First-principles data

| compound | space group | functional | result |
|---|---|---|---|
| Al₂BeSe₄ | I4̄, tetragonal | r2SCAN+rVV10 | calculated density 4.07 g cm⁻³; energy above the convex hull of competing phases -9 meV per atom; cohesive energy of the solid 4.16 eV per atom |
| VBiO₃ | P2₁/c, monoclinic | r2SCAN+U | magnetization M 0.00 μ_B/atom |
| titanium dichloride | C2/c, monoclinic | r2SCAN+U+rVV10 | atomic volume 22.8 Å³ per atom |
| KH2AsO4 | Fdd2 | HSE06 hybrid DFT | magnetization M 0.00 μ_B/atom |